DFT results

melt-quenched amorphous 72.6HfO$_2$-27.4Al$_2$O$_3$ (mol%) was studied in DFT-r2SCAN (remark: a learned potential made the glass), where its static relative permittivity equals 15.3.
Within r2SCAN+rVV10, amorphous Si71La29 oxynitride with 50% N (remark: a learned potential made the glass) is found to have a density ρ of 4.088 g/cm³, a tensile modulus of 119 GPa, an average cation coordination number of 4.91, an average distance between bonded atoms of 2.071 angstrom and a formation energy of -2.23 eV per atom.
amorphous As34Te50Se16 was studied in r2SCAN with HSE06's shift (remark: a learned potential made the glass), where its refractive index n at λ = 1550 nm equals 4.125.
Within r2SCAN+rVV10, melt-quenched amorphous 83SiO$_2$-17B$_2$O$_3$ (mol%) (remark: a learned potential made the glass) is found to have a density ρ of 2.101 g/cm³, a tensile modulus of 53.5 GPa, an average cation coordination number of 3.70, an average distance between bonded atoms of 1.561 angstrom and a formation energy of -2.86 eV per atom.
Within r2SCAN with HSE06's shift, amorphous As5Te74Se21 (remark: a learned potential made the glass) is found to have a refractive index n at λ = 1550 nm of 4.630.
melt-quenched amorphous 74.2SiO$_2$-18.2Al$_2$O$_3$-7.5Y$_2$O$_3$ (mol%) was studied in a learned potential, where its density ρ equals 2.693 g/cm³, its atomic number density ρ$_0$ equals 71.04 atoms/nm³ and its average cation coordination number equals 4.352.
Within r2SCAN+rVV10, melt-quenched amorphous Sb$_{29}$Ge$_{11}$Se$_{35}$Te$_{25}$ (remark: a learned potential made the glass) is found to have a density ρ of 5.284 g/cm³, a tensile modulus of 21.2 GPa, a mean coordination of 2.65, an average distance between bonded atoms of 2.679 angstrom and a formation energy of -0.106 eV per atom.
Within r2SCAN+rVV10, melt-quenched amorphous Ge$_{35}$S$_{39}$Se$_{26}$ (remark: a learned potential made the glass) is found to have a density ρ of 3.390 g/cm³, a tensile modulus of 18.7 GPa, a mean coordination of 2.67, an average distance between bonded atoms of 2.296 angstrom and a formation energy of -0.249 eV per atom.